According to DFT (LDA), an atomically thin sheet of monoclinic Ge2SnF8 (space group C2/m, monoclinic) (1L nanosheet) has a theoretical E_g of 3.40 eV.
According to DFT (r2SCAN), a neutral In interstitial in MoZnInF6 (space group P312) (27-atom cell) has a highest spin moment of any atom of 1.978 μ_B.
At the r2SCAN+D3(BJ) level, a sheet of BSe (space group P-3m1) (1 layer) (remark: doubtful) shows an average electron effective mass of 0.30 m₀.
At the DFT (r2SCAN) level, a Ti dopant on a Hf site (Ti_Hf) (next to 6 N) in trigonal Hf2VCN2 (space group P3m1, trigonal) (1 of 8 replaced) (remark: doubtful: the cells may differ in a second way, such as a distortion that only some of them made, so their differences needn't come from the stated change) shows a substitution energy of -0.11 eV.
According to hybrid DFT (HSE06), a neutral vacancy on the Zr sublattice (V_Zr) (next to 3 C and 3 N) in hexagonal Zr3NbC2N2 (space group P-6m2, hexagonal) (32-atom supercell) has a density of electronic states g(E) within roughly 0.4 eV on either side of the Fermi level of 0.232 states/eV per atom.
According to DFT (r2SCAN), a neutral vacancy on the Ga sublattice (V_Ga) (5-fold site) in tetragonal Ca2CuGa3Al4 (space group P-4m2, tetragonal) (30-atom supercell, referenced to the pure elements) has a defect formation enthalpy ΔH_f of 1.72 eV.
According to mBEEF, an Al dopant on a Si site (Al_Si) (site 1 of 3) in rhombohedral Co2MoSi3 (space group R3m, rhombohedral) (1 of 12 replaced) (remark: doubtful: it includes the strain energy of another functional's geometry) has a substitution energy of 0.35 eV.
At the WC level, the (100) surface of tetragonal AgIn2AsSe2 (space group I-4m2, tetragonal) (4.3 Å thick film) shows an ionization potential (IP) of 4.60 eV.